Calculated properties

compound  space group  method  remark  result
intermetallic Co2CuAl  Fm-3m  r²SCAN+SOC  -  net moment 0.52 μB/atom
CrIr2  Fmmm  RPA@PBEsol  doubtful: it includes the strain energy of another functional's geometry  energy of formation -0.18 eV/atom